Within RPBE, GaN (gallium mononitride) in P6₃mc (WZ, [101̄0] compression, other σ_ij = 0) is found to have a true stress in compression at 0.8% strain of 2.15 GPa, a true stress in compression at 2% strain of 5.37 GPa, a true stress in compression at 4% strain of 10.7 GPa, a true stress in compression at 6% strain of 15.8 GPa, a true stress in compression at 8% strain of 20.8 GPa and a true stress in compression at 10% strain of 25.3 GPa. Ta in Im-3m (in compression along [111], other stresses relaxed) was studied in DFT (r2SCAN) (remark: past the first instability in r2SCAN), where its true stress in compression at 10% strain equals 22.5 GPa, its true stress in compression at 12% strain equals 32.3 GPa, its true stress in compression at 14% strain equals 45.5 GPa, its true stress in compression at 16% strain equals 62.0 GPa, its true stress in compression at 18% strain equals 82.0 GPa and its true stress in compression at 20% strain equals 107.4 GPa. Within DFT (r2SCAN), SiO₂ (silicon(IV) oxide) in P3₁21 (α-quartz phase, under uniaxial compressive stress along [0001]) (remark: past the first instability in r2SCAN) is found to have a true stress in compression at 14% strain of 14.5 GPa, a true stress in compression at 16% strain of 15.6 GPa, a true stress in compression at 18% strain of 16.1 GPa, a true stress in compression at 19% strain of 16.2 GPa, a true stress in compression at 20% strain of 16.1 GPa and a true stress in compression at 22% strain of 16.1 GPa. TiN (titanium(III) nitride) in Fm3̄m (compressed along the [111] axis, cell otherwise free to relax) was studied in DFT (r2SCAN), where its true stress in compression at 12% strain equals 54.6 GPa, its true stress in compression at 14% strain equals 62.2 GPa, its true stress in compression at 16% strain equals 68.3 GPa, its true stress in compression at 18% strain equals 72.2 GPa, its true stress in compression at 19.3% strain equals 72.8 GPa and its true stress in compression at 20% strain equals 72.5 GPa. Within DFT (PBEsol), Si₃N₄ (trisilicon tetranitride) in P6₃/m (beta-Si₃N₄ structure type, [0001] compression test, cell otherwise relaxed) (remark: past the first instability in r2SCAN) is found to have a true stress in compression at 24% strain of 221.2 GPa, a true stress in compression at 25% strain of 217.8 GPa, a true stress in compression at 25.5% strain of 210.7 GPa and a true stress in compression at 26% strain of 185.0 GPa. Si in Fd-3m (in compression along [110], other stresses relaxed) was studied in RPBE, where its true stress in compression at 0.8% strain equals 1.28 GPa, its true stress in compression at 2% strain equals 3.27 GPa, its true stress in compression at 4% strain equals 6.77 GPa, its true stress in compression at 6% strain equals 10.5 GPa, its true stress in compression at 8% strain equals 14.3 GPa and its true stress in compression at 10% strain equals 17.7 GPa. Within DFT (r2SCAN), SiC in P63mc (4H polytype, in compression along [0001], other stresses relaxed) is found to have a true stress in compression at 21.5% strain of 98.2 GPa and a true stress in compression at 22% strain of 97.5 GPa. Within RPBE, CoSi2 in Fm-3m (fluorite-type structure, in compression along [100], other stresses relaxed) is found to have a true stress in compression at 12% strain of 28.1 GPa. Within RPBE, Mo (molybdenum) in Im3̄m (compressed along the [111] axis, cell otherwise free to relax) is found to have a true stress in compression at 0.8% strain of 2.10 GPa, a true stress in compression at 2% strain of 5.64 GPa, a true stress in compression at 4% strain of 12.4 GPa, a true stress in compression at 6% strain of 20.4 GPa, a true stress in compression at 8% strain of 29.9 GPa and a true stress in compression at 10% strain of 41.5 GPa. Within DFT (r2SCAN), NiAl (nickel monoaluminide) in Pm3̄m (compressed along the [111] axis, cell otherwise free to relax) is found to have a true stress in compression at 0.8% strain of 2.65 GPa, a true stress in compression at 2% strain of 7.02 GPa, a true stress in compression at 4% strain of 15.6 GPa, a true stress in compression at 6% strain of 25.8 GPa, a true stress in compression at 8% strain of 37.8 GPa and a true stress in compression at 10% strain of 51.8 GPa. TiSi₂ (titanium disilicide) in Fddd (C54 structure, axes b < a < c, in compression along [001], other stresses relaxed) was studied in RPBE, where its true stress in compression at 0.8% strain equals 3.12 GPa, its true stress in compression at 2% strain equals 8.06 GPa, its true stress in compression at 4% strain equals 16.9 GPa, its true stress in compression at 6% strain equals 26.5 GPa, its true stress in compression at 8% strain equals 36.7 GPa and its true stress in compression at 10% strain equals 47.7 GPa. Within DFT (PBEsol), LiNbO₃ (lithium metaniobate) in R3c (structure type LiNbO₃, compressive load ∥ [0001], other σ_ij = 0) (remark: past the first instability in r2SCAN) is found to have a true stress in compression at 28.5% strain of 51.9 GPa, a true stress in compression at 29% strain of 52.6 GPa, a true stress in compression at 29.5% strain of 53.2 GPa and a true stress in compression at 30% strain of 54.4 GPa.